Computed values

Q: What does r2SCAN give for NaMgBeF5 (C2/c)?
A: The number of electrons in occupied 2p states per F atom is 5.7 and the band center ε_2p − E_VBM of occupied F states is -1.53 eV.

Task: estimate the r2SCAN+rVV10 result for TaCs₂I₄Cl₂ (C2/m).
Answer: minimum tantalum–chlorine bond distance d_min 2.35 Å, minimum tantalum–iodine bond distance d_min 2.83 Å and minimum cesium–chlorine bond distance d_min 3.63 Å

Q: What does r2SCAN give for SnPtTi₆ (Pm3̄)?
A: The plasma frequency ωp is 2.43 eV, the square root of the mean-square Fermi velocity is 1.89 ×10⁵ m/s, the figure of merit ρ0λ is 17.3 ×10⁻¹⁶ Ω m² and the current spin polarization is 1 %.

Q: What does r2SCAN give for Cr₂As (P4/nmm)?
A: The average volume of chromium atoms by Bader partitioning is 12.3 Å^3 and the average volume of arsenic atoms by Bader partitioning is 22.0 Å^3.

Task: estimate the r2SCAN result for FePdPt2 (R3m).
Answer: reflectance at 450 nm 61 %, reflectance at 550 nm 65 %, reflectance at 633 nm 67 % and reflectance at 650 nm 68 %

Q: What does r2SCAN+rVV10 give for Sr2GaBiP (P21/m)?
A: The real part of the dielectric constant at a wavelength of 633 nm is 4.9 and the imaginary relative permittivity (2nk) at 633 nm is 8.5.

Task: estimate the r2SCAN+U+rVV10 result for Cs3Mo2Cl9 (P63/mmc).
Answer: mean combined spin moment of each Mo atom and the polarization it induces 3 μB

Q: What does r2SCAN give for MgHfPd2Cu2Al2 (P-4m2)?
A: The average volume of magnesium atoms by Bader partitioning is 5.4 Å^3, the average volume of hafnium atoms by Bader partitioning is 12.9 Å^3, the average volume of palladium atoms by Bader partitioning is 23.8 Å^3, the average volume of copper atoms by Bader partitioning is 17.1 Å^3 and the average volume of aluminum atoms by Bader partitioning is 10.4 Å^3.

Q: What does r2SCAN+rVV10 give for TaCuLi₂Se₄ (P4̄2m)?
A: The mn* parallel to the (001) plane is 0.80 m₀ and the effective electron mass in the c direction is 1.3 m₀.

Q: What does r2SCAN+U give for Ni₄Ag₃CaO₁₂ (Im3̄)?
A: The computed band gap is 0.00 eV.

Task: estimate the r2SCAN+rVV10 result for W₂NbTe₂Se₄ (P3m1).
Answer: E_form -0.52 eV per atom

Q: What does r2SCAN shifted to the HSE06 gap give for bradleyite (Na₃MgCO₇P)?
A: The refractive index n (λ → ∞) is 1.53, the high-frequency dielectric constant is 2.36, the n at 589 nm is 1.55, the double refraction at long wavelengths is 0.071, the Δn at 589 nm is 0.075 and the Abbe value is 74.
Measurements on it find a refractive index of 1.546 (bradleyite, single crystal, at 589 nm).

Q: What does r2SCAN give for InNi₂Ba (Pmma)?
A: The principal component of the electric field gradient at the barium site is 2.56 ×10²¹ V/m², the asymmetry parameter of the electric field gradient at Ba is 0.81, the size of the Ba NMR quadrupolar coupling CQ is 14.6 MHz, the highest NQR transition frequency for Ba is 8.05 MHz, the principal component of the electric field gradient at the indium site is -12.5 ×10²¹ V/m² and the asymmetry parameter of the electric field gradient at In is 0.30.

Task: estimate the r2SCAN result for VMnAl2 (F-43m).
Answer: imaginary part of the dielectric constant due to interband transitions at 0.5 eV 0.88, imaginary part of the dielectric constant due to interband transitions at 0.75 eV 3.4, imaginary part of the dielectric constant due to interband transitions at 1 eV 29, imaginary part of the dielectric constant due to interband transitions at 1.25 eV 26, imaginary part of the dielectric constant due to interband transitions at 1.5 eV 44 and imaginary part of the dielectric constant due to interband transitions at 2 eV 20

Task: estimate the r2SCAN+rVV10 result for PtRb₂S₂ (Cmc2₁).
Answer: splitting of the top two valence bands 0.03 eV

Task: estimate the r2SCAN result for Ag3OsI2F6 (C2/m).
Answer: average volume of silver atoms by Bader partitioning 23.2 Å^3, average volume of osmium atoms by Bader partitioning 10.6 Å^3, average volume of iodine atoms by Bader partitioning 39.0 Å^3 and average volume of fluorine atoms by Bader partitioning 15.0 Å^3

Q: What does r2SCAN give for PtV₈Ta₃ (R3m) (remark: metallic, and in good metals electrons carry most of the heat)?
A: The B/G ratio is 2.56, the longitudinal wave velocity is 5.44 km s⁻¹, the transverse elastic wave velocity vt is 2.76 km s⁻¹, the mean sound velocity vm is 3.09 km s⁻¹, the Debye temperature TD is 377 K and the amorphous limit of the lattice thermal conductivity is 1.0 W m⁻¹ K⁻¹.

Q: What does r2SCAN give for AuCuY₂O₄ (P6̄m2)?
A: The average volume of yttrium atoms by Bader partitioning is 12.7 Å^3, the average volume of copper atoms by Bader partitioning is 19.4 Å^3, the average volume of gold atoms by Bader partitioning is 25.7 Å^3 and the average volume of oxygen atoms by Bader partitioning is 14.2 Å^3.

Q: What does r2SCAN+rVV10 shifted to the HSE06 gap give for TaCuAg₂Te₄ (P4̄2m)?
A: The refractive index perpendicular to the c axis at 589 nm is 3.29 and the index of refraction for c-polarized light (589 nm) is 3.56.

Q: What does r2SCAN shifted to the HSE06 gap give for LuKP₂S₆ (P1̄)?
A: The refractive index n (λ → ∞) is 2.24, the high-frequency dielectric constant is 5.02, the n at 589 nm is 2.33, the double refraction at long wavelengths is 0.213, the Δn at 589 nm is 0.239 and the Abbe value is 18.

Q: What does r2SCAN give for ZnPd₆W (P4/mmm)?
A: The imaginary part of the dielectric constant due to interband transitions at 3 eV is 21 and the imaginary part of the dielectric constant due to interband transitions at 5 eV is 7.0.

Q: What does r2SCAN give for IrNi₄Ti (F4̄3m)?
A: The number of electrons in occupied 3d states per Ti atom is 2.9, the occupied Ti 3d band centre relative to EF is -2.33 eV, the number of electrons in occupied 3d states per Ni atom is 8.8, the occupied Ni 3d band centre relative to EF is -2.18 eV, the number of electrons in occupied 5d states per Ir atom is 8.1 and the occupied Ir 5d band centre relative to EF is -2.96 eV.

Task: estimate the r2SCAN+U result for Mn₇WP₁₂O₄₈ (P1).
Answer: Fermi-level density of states 0.23 per eV per atom

Q: What does r2SCAN give for La₅Ge₂As (I4/mcm)?
A: The elastic stiffness constant C11 is 90.4 GPa, the elastic stiffness constant C12 is 22.9 GPa, the elastic stiffness constant C13 is 30.6 GPa, the elastic stiffness constant C33 is 58.6 GPa, the elastic stiffness constant C44 is 27.9 GPa and the elastic stiffness constant C66 is 25.0 GPa.